First-principles data

We ran r2SCAN meta-GGA on AuIn2PdRh (space group Cmmm) and found that its mass per unit volume is 12.34 g/cm3, its energy relative to competing phases is 64 meV atom⁻¹, its crystal binding energy relative to isolated atoms is 3.94 eV/atom and its density of states at the Fermi level is 0.41 per eV per atom.
We ran r2SCAN meta-GGA on BGdO5Si (space group P2_1/c) and found that its mass per unit volume is 5.31 g/cm3, its energy relative to competing phases is -3 meV atom⁻¹ and its crystal binding energy relative to isolated atoms is 6.81 eV/atom.
We ran r2SCAN meta-GGA on Ge2Si (space group Pmma) and found that its mass per unit volume is 4.39 g/cm3, its energy relative to competing phases is 8 meV atom⁻¹ and its crystal binding energy relative to isolated atoms is 4.13 eV/atom.
When In9Se8 (space group P6_3/mmc) (no spin) is calculated with r²SCAN+rVV10, the mass per unit volume is 5.19 g/cm3, the crystal binding energy relative to isolated atoms is 3.21 eV/atom and the density of states at the Fermi level is 0.272 per eV per atom.
When Cs2Cu3GaS4 (space group Ibam) is calculated with r2SCAN meta-GGA, the mass per unit volume is 4.88 g/cm3, the energy relative to competing phases is 43 meV atom⁻¹ and the crystal binding energy relative to isolated atoms is 3.60 eV/atom.
When H2O2Pb4S5Sr2 (space group R-3m) is calculated with r²SCAN+rVV10, the mass per unit volume is 6.08 g/cm3, the energy relative to competing phases is 33 meV atom⁻¹ and the crystal binding energy relative to isolated atoms is 4.12 eV/atom.
When LiZr2O2 (space group R-3m) is calculated with r2SCAN meta-GGA, the mass per unit volume is 5.41 g/cm3, the energy relative to competing phases is 152 meV atom⁻¹, the crystal binding energy relative to isolated atoms is 5.96 eV/atom and the density of states at the Fermi level is 0.52 per eV per atom.
When CoLa2LiO6 (space group I4/m) is calculated with r2SCAN meta-GGA, the mass per unit volume is 6.59 g/cm3, the energy relative to competing phases is -8 meV atom⁻¹ and the crystal binding energy relative to isolated atoms is 5.71 eV/atom.
We ran r2SCAN meta-GGA on As4RbRu4Sr (space group P4/mmm) and found that its mass per unit volume is 6.80 g/cm3, its crystal binding energy relative to isolated atoms is 4.55 eV/atom and its density of states at the Fermi level is 0.375 per eV per atom.
We ran r²SCAN+rVV10 on As2Ca6Mg2Te5 (space group R-3m) and found that its mass per unit volume is 4.13 g/cm3, its energy relative to competing phases is 5 meV atom⁻¹ and its crystal binding energy relative to isolated atoms is 4.03 eV/atom.
When Sr3IrO6 (space group P-31c) is calculated with r2SCAN meta-GGA, the mass per unit volume is 5.59 g/cm3, the energy relative to competing phases is 34 meV atom⁻¹ and the crystal binding energy relative to isolated atoms is 5.23 eV/atom.
We ran r²SCAN+rVV10 on As9Bi7O23 (space group P1) and found that its mass per unit volume is 6.96 g/cm3 and its crystal binding energy relative to isolated atoms is 4.18 eV/atom.